Simulation summary

r2SCAN ΔSCF on r2SCAN+rVV10 geometries predicts that an O atom (in ClMoO2; bonded to Mo; one of 2 alike) of the adsorbed product of the step Si-H* + MoO2Cl2 → Si-MoO2Cl* + HCl on H-covered Si(100)-p(2×1) with all dimers doubly occupied (one H per dimer Si) (θ = 0.85 nm⁻²) (remark: not checked against measurements; the product may have lower forms; less sure, as electrons probably drifted into a level that the hole pulls down) has an O 1s core-electron binding energy shift (ΔCEBE) relative to O bound to Mo in an isolated MoO2Cl2 molecule of -3.23 eV and an O 1s BE shift due to final-state effects, referenced to O bound to Mo in MoO2Cl2 vapor of -2.42 eV.
PBEsol on r2SCAN geometries gives Na migration by the vacancy mechanism in Mo [Im-3m] (on Mo's site, paired with a vacancy of Mo) (remark: the same calculation in r2SCAN missed its lab check on differences between solutes) an activation energy of diffusion with equilibrium vacancies of 4.00 eV and an Ea for diffusion at constant cv of 1.01 eV.
RPBE-D3//r2SCAN+rVV10 gives HCl on chlorinated monoclinic HfO2(-111) with 2.3 terminal and 6.9 bridging Cl per nm² (0.76 intact molecules per nm²) (remark: not checked against measurements) an adsorption energy, defined as E(adsorbate/surface) − E(surface) − E(free adsorbate) of -0.25 eV.
scalar-relativistic Hartree-Fock gives the Kr–Ru pair (neutral atoms, isolated) (lowest-energy state found, with respect to the isolated atoms) (remark: not checked against measurements) an interaction potential at an internuclear distance of 0.3 Å of 9742.4 eV, an interaction potential at an internuclear distance of 0.4 Å of 4617.6 eV, an interaction potential at an internuclear distance of 0.45 Å of 3307.4 eV, an interaction potential at an internuclear distance of 0.5 Å of 2355.4 eV, an interaction potential at an internuclear distance of 0.6 Å of 1290.8 eV and an interaction potential at an internuclear distance of 0.7 Å of 772.0 eV.
r2SCAN+rVV10 gives wurtzite AlN with 16.7% Sc on the cation sublattice ((0001) layer biaxially strained by -1%, one Al40Sc8N48 quasirandom cell, no configurational averaging) (remark: not checked against measurements) a unit-cell dimension a of 3.148 Å and a cell parameter c of 5.040 Å.
r2SCAN+rVV10//rev-vdW-DF2 predicts that the dissociation of cyclo[C(CH3)(SiI3)CHCHCHCH]* into cyclo[C(CH3)(SiI2)CHCHCHCH]* and I* on the Si-terminated PtSi(011) surface (axes b < a < c) (remark: not checked against measurements) has an energy change of the surface reaction, each species adsorbed on its own of -1.88 eV.
r2SCAN on r2SCAN+rVV10 geometries gives a C atom (bonded to 2 H, N and C; C-N 1.46 Å, C-C 1.52 Å; one of 3 alike) of intact adsorbed Hf(NEtMe)4 on non-crystalline SiO2 carrying 4.1 OH per nm² of surface (θ = 0.69 nm⁻²) (remark: one small patch, and a learned potential made the glass; the surface is metastable, as it has a lower form; at best metastable, as a reacted form is lower) a Bader atomic charge q(C) in the electronic ground state of 0.37 e, a C Bader charge (core-hole state, incl. hole charge) of -0.72 e, a gain in QTAIM electron population of the adsorbate due to the core hole (exaggerates the charge transfer) of 0.06 and a CLS_max − CLS_min for C 1s over like atoms (initial state) of 0.32 eV.
r2SCAN predicts that the F–N complex (F(O)–N(O)) in sinoite (Si2N2O) (charge 0, Cs symmetry, local vibrational mode: the highest of 2, an asymmetric Si-N-Si stretch) has a fraction of the mode's kinetic energy localized on the defect's N atom of 0.76, a mode KE fraction on one Si at 1.61 Å from defect N (higher of 2 values) of 0.09 and a fraction of the mode's kinetic energy on a Si atom 1.61 Å from the defect's N atom (smaller fraction of 2 such atoms) of 0.09.
r2SCAN+rVV10 predicts that zinc blende GaN co-doped with 16.7% Zn and 16.7% Hf on the cation sites (fully relaxed, single Ga32Zn8Hf8N48 SQS) has a volume per cation of 23.98 Å3.
ωB97M-V/SMD//B3LYP-D4 predicts that the transition state in the aqueous cleavage of the Si-C bond of Si(CH2SiH3)2F-CH2SiH3 (a cluster model of SiC or SiCO) by HF2⁻ (3 further explicit waters, etchant at 1 mol/L, direct path with no adduct; at this point: Si-F forms, Si-C breaks and H transfer) has a Wiberg bond index of the Si–C bond to the leaving group of 0.49, an IAO charge on the central Si atom of 1.68 e, an IAO partial charge of the leaving carbon atom of -1.05 e and a Wiberg bond order of the Si–F bond being formed of 0.42.
HSE06 predicts that the B–B complex (B(Si)–B(Si)) in 3C-SiC [F-43m] (minimum-energy configuration at every charge state) (remark: not checked against measurements) has a defect relaxation volume for q = 0 of -9.8 Å3, a minimum dE_f/dε over defect orientations for biaxial tensile strain in the (001) plane, charge state 0 of 166 meV/%, an upper bound over defect orientations of the formation energy change per unit tensile biaxial strain in the (001) plane, defect charge 0 of 234 meV/%, a rate of change of the formation energy with uniaxial-stress tensile strain along [110], q = 0, lowest value over orientations of 35 meV/% and a maximum ∂E_form/∂ε over orientations, uniaxial tension along [110] with lateral relaxation, charge state 0 of 140 meV/%.
r2SCAN-D4//ωB97X-D3(BJ) gives dissociative electron attachment to gas-phase W(O)H2 yielding O⁻ and WH2 (remark: not checked against measurements) a 0 K thermochemical threshold energy of 6.17 eV.
HISS gives a Ge dangling bond (backed by three Ge) with added OH near the interface of Al2O3 on Ge(001) (0.5 Å into the Ge from interface 2, the lower (001) face of Ge against Al2O3) (remark: one site in one model; the site was built around H, so may be tight; a lower structure may be missing; not checked against measurements) a passivation reaction energy (negative if exothermic) exchanging atoms with O2 molecules and H2 molecules (Fermi level at mid-gap of Ge) of -3.28 eV and an E(products) − E(reactants) for passivation by H2O yielding 1/2 H2, with εF at germanium midgap of -0.52 eV.
r2SCAN gives an O atom (bonded to 1 In, 1 Ga and 1 Zn; 3.88 Å from the defect) at an O vacancy (charge +2; the missing O was bonded to 2 In and 2 Zn; nearest metals Zn at 2.2 Å, Zn at 2.7 Å, In at 2.9 Å, Ga at 3.1 Å and Ga at 3.1 Å) in amorphous indium gallium zinc oxide with an atomic ratio of In:Ga:Zn = 3:1:1 (remark: such values missed their lab check; a learned potential made the glass; the sign means little, as η is near 1) a C_Q(¹⁷O) of -3.47 MHz and a ηQ of 1.
r2SCAN ΔSCF gives an O atom (of a hydroxyl; neighbours Zn at 1.94 Å (which has 4 O), Zn at 2.22 Å (5 O), In at 2.26 Å (6 O); H at 0.991 Å; 0.99 Å from the defect) at interstitial H (charge +1; as a hydroxyl; nearest metals Zn at 2.2 Å, Zn at 2.3 Å, Zn at 2.4 Å, In at 2.8 Å and In at 2.9 Å) in amorphous indium gallium zinc oxide with an atomic ratio of In:Ga:Zn = 5:1:6 (remark: a learned potential made the glass; without the cell's charged background, about 0.2 eV higher per unit of positive charge) an O 1s core-level binding energy shift relative to the O average in the defect-free film of 1.33 eV.
optB86b-vdW on r2SCAN geometries gives Ru replacing Al in tetragonal CuAl2 [I4/mcm] (remark: not checked against measurements) a Ru impurity formation energy, referenced to bulk Ru and bulk Al of 0.27 eV.